DFT results

| compound | symmetry | method | result |
|---|---|---|---|
| CaAu4In2Al | R-3m | r2SCAN meta-GGA | electrons per atom (filled shells, Al 3p) 2.3; band centre from the Fermi level (filled shells, Al 3p) -4.73 eV |
| Ni₄Ge₃Si | P2₁/m, no. 11 | r2SCAN meta-GGA | electrons per atom (filled shells, Si 3p) 2.8; band centre from the Fermi level (filled shells, Si 3p) -4.39 eV |
| Pt₂Y₃ | P4/mbm, no. 127 | r2SCAN meta-GGA | electrons per atom (filled shells, Y 4d) 2.0; band centre from the Fermi level (filled shells, Y 4d) -2.45 eV; electrons per atom (filled shells, Pt 5d) 9.0; band centre from the Fermi level (filled shells, Pt 5d) -3.62 eV |
| RbTlC₂O₆ | C2/c, no. 15 | r2SCAN meta-GGA | electrons per atom (filled shells, Rb 4p) 6.0; band centre from the valence band top (filled shells, Rb 4p) -8.56 eV; electrons per atom (filled shells, Tl 6s) 0.8; band centre from the valence band top (filled shells, Tl 6s) -6.36 eV; electrons per atom (filled shells, Tl 6p) 0.8; band centre from the valence band top (filled shells, Tl 6p) -5.41 eV |
| Au₃SiBi | Imma, no. 74 | r2SCAN meta-GGA | electrons per atom (filled shells, Au 5d) 9.6; band centre from the Fermi level (filled shells, Au 5d) -4.85 eV; electrons per atom (filled shells, Si 3p) 3.0; band centre from the Fermi level (filled shells, Si 3p) -3.98 eV; electrons per atom (filled shells, Bi 6s) 2.0; band centre from the Fermi level (filled shells, Bi 6s) -10.96 eV |
| PtTi₄C₂ | Cmcm, no. 63 | r2SCAN meta-GGA | electrons per atom (filled shells, Ti 3d) 2.8; band centre from the Fermi level (filled shells, Ti 3d) -2.38 eV; electrons per atom (filled shells, Pt 5d) 8.8; band centre from the Fermi level (filled shells, Pt 5d) -4.29 eV; electrons per atom (filled shells, C 2p) 3.4; band centre from the Fermi level (filled shells, C 2p) -3.21 eV |
| AlGaPt₂La | P4/nmm, no. 129 | r2SCAN meta-GGA | electrons per atom (filled shells, Ga 4s) 1.2; band centre from the Fermi level (filled shells, Ga 4s) -6.54 eV; electrons per atom (filled shells, Ga 4p) 2.1; band centre from the Fermi level (filled shells, Ga 4p) -3.17 eV; electrons per atom (filled shells, Al 3p) 2.1; band centre from the Fermi level (filled shells, Al 3p) -3.34 eV |
| LuCoIr2B2 | Cmmm | r2SCAN meta-GGA | electrons per atom (filled shells, Ir 5d) 7.8; band centre from the Fermi level (filled shells, Ir 5d) -3.92 eV; electrons per atom (filled shells, B 2p) 2.6; band centre from the Fermi level (filled shells, B 2p) -4.88 eV |
| Sc3ZnN | Cmcm | r2SCAN meta-GGA | electrons per atom (filled shells, Sc 3d) 1.8; band centre from the Fermi level (filled shells, Sc 3d) -1.76 eV; electrons per atom (filled shells, Zn 3d) 9.9; band centre from the Fermi level (filled shells, Zn 3d) -7.04 eV; electrons per atom (filled shells, N 2p) 4.3; band centre from the Fermi level (filled shells, N 2p) -4.04 eV |
| SnGaV₄N₂ | P6̄m2, no. 187 | r2SCAN meta-GGA | electrons per atom (filled shells, Sn 5s) 1.4; band centre from the Fermi level (filled shells, Sn 5s) -8.10 eV; electrons per atom (filled shells, Sn 5p) 2.8; band centre from the Fermi level (filled shells, Sn 5p) -4.17 eV; electrons per atom (filled shells, N 2p) 4.1; band centre from the Fermi level (filled shells, N 2p) -6.13 eV |
| Sr₂GeSe₂S₂ | Ama2, no. 40 | r2SCAN+rVV10 | electrons per atom (filled shells, Ge 4s) 1.2; band centre from the valence band top (filled shells, Ge 4s) -9.28 eV; electrons per atom (filled shells, Ge 4p) 2.3; electrons per atom (filled shells, Se 4p) 4.9; band centre from the valence band top (filled shells, Se 4p) -1.33 eV; electrons per atom (filled shells, S 3p) 5.0 |
| AuNiYSi₂ | I4̄m2, no. 119 | r2SCAN meta-GGA | electrons per atom (filled shells, Y 4d) 2.2; band centre from the Fermi level (filled shells, Y 4d) -2.91 eV; electrons per atom (filled shells, Ni 3d) 8.9; band centre from the Fermi level (filled shells, Ni 3d) -1.86 eV; electrons per atom (filled shells, Au 5d) 9.5; band centre from the Fermi level (filled shells, Au 5d) -6.25 eV |
| AlSCl7 | Pc | r2SCAN+rVV10 | electrons per atom (filled shells, Al 3p) 1.5; electrons per atom (filled shells, S 3p) 3.2; electrons per atom (filled shells, Cl 3p) 5.3; band centre from the valence band top (filled shells, Cl 3p) -1.75 eV |
| HgNa₂K₃F₉ | P3̄m1, no. 164 | r2SCAN meta-GGA | electrons per atom (filled shells, K 3p) 6.0; band centre from the valence band top (filled shells, K 3p) -10.56 eV; electrons per atom (filled shells, Hg 5d) 9.3; band centre from the valence band top (filled shells, Hg 5d) -6.40 eV; electrons per atom (filled shells, F 2p) 5.7; band centre from the valence band top (filled shells, F 2p) -2.03 eV |
| CsC₂N₇O₆ | P1̄, no. 2 | r2SCAN meta-GGA | electrons per atom (filled shells, O 2p) 4.3; band centre from the valence band top (filled shells, O 2p) -3.77 eV |
| V₂AlTlO₈ | C2/m, no. 12 | r2SCAN meta-GGA | electrons per atom (filled shells, Tl 6s) 0.7; band centre from the valence band top (filled shells, Tl 6s) -5.52 eV; electrons per atom (filled shells, Tl 6p) 0.6; band centre from the valence band top (filled shells, Tl 6p) -3.36 eV; electrons per atom (filled shells, Al 3p) 0.6; band centre from the valence band top (filled shells, Al 3p) -4.03 eV |